First-principles data

At the r2SCAN meta-GGA level, Ag6CaSi2 in P4/mmm shows an energy of formation of -0.1 eV per atom. At the DFT (PBEsol) level, ScNaSe2 in P63/mmc (with the lattice vectors of NaScS2) shows a calculated smallest direct gap of 1.744 eV. At the r2SCAN meta-GGA level, GeMoF6 in R-3 shows a density of states within about 0.2 eV of the Fermi level of 0.867 states/eV per atom, a spin polarisation near the Fermi level of 100 % and a largest spin moment on one atom of 1.770 μB. At the r2SCAN meta-GGA level, Hf3B4 in Immm shows a lattice constant a of 3.179 Å, a lattice constant b of 3.495 Å, a lattice constant c of 14.61 Å, a density of 11.84 g/cm³, a mean distance to the nearest neighbour of 2.125 Å and a shortest distance from Hf to its first shell of neighbours of 2.481 Å. According to PET-OMAD-S (machine-learned potential), SnCdPb3Te5 in R3m (-0.8% (0001) biaxial strain) has a volume of 31 Å³ per atom. According to r2SCAN+SOC, Pd4La2As3Sb in P-4m2 has an energy of formation of -1.0 eV per atom. At the r2SCAN meta-GGA level, r-Al2Ti (at p = 5 GPa) shows a lattice constant a of 3.896 Å, a lattice constant c of 23.85 Å, a density of 3.736 g/cm³, a mean distance to the nearest neighbour of 2.694 Å, a shortest distance from Ti to its first shell of neighbours of 2.695 Å and a longest distance from Ti to its first shell of neighbours of 2.966 Å. Experiment gives Al2Ti (HfGa2 type, I41/amd) at ambient pressure a = 3.976, c = 24.36 Å. Experiment gives Al2Ti (I41/amd) at ambient pressure a density of 3.512 g/cm³ (X-ray density). At the DFT (PBEsol) level, ScLaAl2O6 in P-3m1 shows an elastic Debye temperature of 564.9 K. According to DFT-LDA, Al2CuGeO6 in P-3m1 has a density of states within about 0.2 eV of the Fermi level of 0.506 states/eV per atom and a largest spin moment on one atom of 0.000 μB. According to PET-OMAD-S (machine-learned potential), TlAgRb2F6 in C2/m (uniaxially strained by -2% along [100]) has an energy relative to the unstrained cell of 0.627 meV/atom and a uniaxial stress, positive in tension of -0.579 GPa. At the DFT-LDA level, cyclohexasulfur (S) (remark: doubtful: it relaxed to a cell whose proportions differ from the given one's by over 8%) shows a hole mass (harmonic mean over directions) of 1.265 m_e. According to HSE06 hybrid DFT, Sn3CuNd in I4mm (remark: not the ground state) has a volume of 25 Å³ per atom. According to PET-OMat-S (machine-learned potential), Cs4Te3Se in Pm has a volume of 47 Å³ per atom. According to r2SCAN meta-GGA, AuAg3Ti3 in Cmcm (ordered, space group Cmcm, 56% unlike pairs) has a net moment of 0.1 μB per atom. According to HSE06 hybrid DFT, Ga2AuAgTe8 in P-1 (remark: doubtful: it relaxed to a cell whose proportions differ from the given one's by over 8%) has a calculated band gap of 0.3 eV. According to EV93, UFeSe3 in Cmcm has a net moment of 0.8 μB per atom. At the DFT (PBEsol) level, Si7C in Pm shows a density of states within about 0.2 eV of the Fermi level of 0.095 states/eV per atom. At the r2SCAN meta-GGA level, Al7N3Sb2As2 in P1 shows an onset of strong absorption (10 per μm) of 1.999 eV, a reflectance at 589 nm of 35.51 %, a refractive index at 589 nm of 3.856, an extinction coefficient at 589 nm of 0.582, a refractive index at 193 nm of 1.766 and an extinction coefficient at 193 nm of 2.242. According to r2SCAN meta-GGA, NiMn7 in Pmmm (+4.5% biaxial (001) strain at constant perpendicular cell length) (remark: doubtful) has a calculated band gap of 0.0 eV. According to M06-SX, Al2InB2Sb4As in Imm2 has a calculated band gap of 1.0 eV. At the DFT (PBEsol) level, SnCdTe2 in P4/mmm shows a density of states within about 0.2 eV of the Fermi level of 0.225 states/eV per atom and a mean Fermi velocity of 6.814 10⁵ m/s. According to HSE06 hybrid DFT, Ga4Ru3Mn in P4/mmm has a calculated band gap of 0.0 eV. At the HSE06 hybrid DFT level, YI3O9 in P21/c (remark: doubtful: the cell isn't fully relaxed) shows a volume of 16 Å³ per atom. At the r2SCANh level, Cd2Zn3Se3Te2 in R3m shows a calculated band gap of 0.9 eV. At the r2SCAN meta-GGA level, Zn5NiTi in P4/mmm (+0.8% (001) biaxial strain) shows a strain normal to the (001) plane of -1.229 %. According to MACE-MPA-0 (machine-learned potential), MnLaNP in P4/nmm has a volume of 15 Å³ per atom. At the TPSSh level, tetragonal WO3 in P4/ncc (-1.5% uniaxial strain along [001]) (remark: doubtful: the cell's symmetry or starting geometry may have kept it from a lower structure) shows a calculated smallest direct gap of 1.331 eV and a median energy of the optical transitions of 5.142 eV. Experiment gives unstrained WO3 (P21/c) a smallest direct gap of 3.5 eV (direct optical gap, photoelectrochemical). At the vdW-DF3-opt1 level, Zn4Au4ScYSr2 in C2/m (remark: doubtful: it includes the strain energy of another functional's geometry) shows an energy of formation of -0.6 eV per atom. According to optPBE-vdW, BiIn2Ag6Sb in P-6m2 has a density of states within about 0.2 eV of the Fermi level of 0.412 states/eV per atom. According to DFT (PBEsol), MnIr5Ta2 in Amm2 has an energy of formation of -0.6 eV per atom. According to DFT (PBEsol), Ti2Hf5N3 in R-3m has a density of states within about 0.2 eV of the Fermi level of 0.663 states/eV per atom. At the HSE06 hybrid DFT level, Nb3TaAs4Se4 in C2 shows a density of states within about 0.4 eV of the Fermi level of 0.386 states/eV per atom.